DFT results

## amorphous InGaZnO4, In atom (with a share of the trapped electrons; neighbours O at 2.12, 2.13, 2.21 and 2.27 Å; nearest metal In at 2.83 Å; 1.78 Å from the defect) at an O vacancy with one H 3.5 Å away (charge -1; as H on metal; the missing O was bonded to 3 In and 1 Ga; the metals nearest to the vacant site are In at 1.6 Å, In at 1.8 Å, In at 2.2 Å, Zn at 3.5 Å and Ga at 3.6 Å)
DFT (r2SCAN) results
remark: not checked against measurements; a learned potential made the glass; metals trap two of the electrons, and in HSE06 such forms are almost never as stable as charge +1; without the cell's charged background, about 0.2 eV higher per unit of positive charge; with the core hole its sign may differ
initial-state ΔBE(In 1s) vs. the In mean in the defect-free film: 0.43 eV
initial-state In 1s core-level binding energy shift relative to the same atom in the defect-free structure: 0.34 eV